missing O atom with H added, near the boundary of amorphous HfO$_{2}$ on amorphous In$_{3}$GaZn$_{2}$O$_{8}$, distance from interface 1 into the amorphous HfO$_{2}$: 0.8 Å | HISS (remark: one site in one model; shallow levels aren't counted; the passivant doesn't stay bonded at the defect; the defect moves or rebonds away from this site) | charge state stable throughout the band gap of amorphous In$_{3}$GaZn$_{2}$O$_{8}$: 3 e
hydrogen interstitial near the heterointerface of an amorphous Al$_{2}$O$_{3}$ film on amorphous In$_{3}$GaZn$_{2}$O$_{8}$, host a-Al$_{2}$O$_{3}$, depth from interface 1: 3.2 Å, bonded neighbors: 1 O at q = +1, 3 Al at q = -1 | DFT-r2SCAN (remark: one site in one model; shallow levels aren't counted) | charge state stable throughout the band gap of amorphous In$_{3}$GaZn$_{2}$O$_{8}$: 1 e